DFT results

Task: estimate the PBEsol result for a neutral C$_\text{i}$ center in MnCo$_7$ (Fm$\bar{3}$m) (32-atom supercell, Co-rich conditions).
Answer: formation enthalpy 0.10 eV

Task: estimate the HSE06 result for SrMgZn (P4/nmm).
Answer: N(E) within ~0.2 eV of E$_F$ 0.571 states/eV per atom

Task: estimate the HISS result for Zr$_2$Sn(101) (I4/mcm) (t$_{film}$ = 4.4 Å).
Answer: theoretical E$_{gap}$ 0.00 eV

Q: What does HSE06 give for a nanosheet of CrPO$_5$ (P4/n) (1L nanosheet)?
A: The VBM depth below vacuum is 9.03 eV.